First-principles data

Formula  Symmetry  Case  Functional  Remark  Result
Ir1 O2  P4<sub>2</sub>/mnm  vacancy-mediated migration of potassium, substitutional on the Ir site, paired with an Ir vacancy, chemical potentials limited by the elemental phases or spontaneous vacancy formation, competing compounds neglected  PBEsol on r2SCAN geometries  the same calculation in r2SCAN missed its lab check; a structure wasn't relaxed in its final electronic state; an upper bound; diffusion in real samples may be far faster  activation energy for diffusion including vacancy formation in the iridium-rich limit 6.95 eV; activation energy for diffusion including vacancy formation in the oxygen-rich limit 4.29 eV
RhSi  Pnma  Ru migration by the vacancy mechanism, on Rh's site, paired with a vacancy of Rh, axes b < a < c, rich limits set by the pure elements or spontaneous vacancies, ignoring other compounds  RPBE on r2SCAN geometries  the same calculation in r2SCAN missed its lab check; diffusion in real samples may be far faster  activation energy for diffusion including vacancy formation in the rhodium-rich limit 5.26 eV; activation energy for diffusion including vacancy formation in the silicon-rich limit 3.68 eV
Al1 Sc1  Pm-3m  vacancy-mediated migration of nickel, substitutional on the Al site, paired with an Al vacancy, chemical potentials limited by the elemental phases or spontaneous vacancy formation, competing compounds neglected  optB86b-vdW on r2SCAN geometries  the same calculation in r2SCAN missed its lab check; the whole cell distorts, so it may depend on the cell's size; diffusion in real samples may be far faster  activation energy for diffusion including vacancy formation in the scandium-rich limit 2.55 eV; activation energy for diffusion including vacancy formation in the aluminum-rich limit 3.51 eV
Ru1 Ti1  Pm-3m  vacancy-mediated migration of scandium, Sc on an Ru site next to an Ru vacancy, the lowest-energy complex having Sc shifted to Ti's site, μ limits set by elemental references or spontaneous vacancies, other phases excluded  optB86b-vdW on r2SCAN geometries  the same calculation in r2SCAN missed its lab check; a structure wasn't relaxed in its final electronic state; may not be converged with the cell's size; an upper bound; diffusion in real samples may be far faster  activation energy for diffusion including vacancy formation in the ruthenium-rich limit 6.37 eV; activation energy for diffusion including vacancy formation in the titanium-rich limit 4.85 eV